Calculated properties

| Crystal | Space group | System | Method | Remark | Result |
|---|---|---|---|---|---|
| AlGaCu2Se4 | I-4, tetragonal | uniaxially strained by +3% along [100] | GLLB-SC | - | hole eff. mass (directional harmonic avg.) 0.304 m₀ |
| Al5Rh2Ru3 | P4/mmm, tetragonal | (100)-plane biaxial strain: -1% | SevenNet-0 (machine-learned potential) | - | V/N 13.5 Å³ per atom |
| Au2AsPO8 | C2, monoclinic | (001)-plane biaxial strain: +1% | PBEsol+D3 | - | calculated bandgap 1.56 eV |
| In4Se3S | P3m1 | +1.5% biaxial strain in the (0001) plane | PBE+D3(BJ) | doubtful: the gap is so narrow that the bands may be inverted | conduction-band effective mass 0.06 m₀ |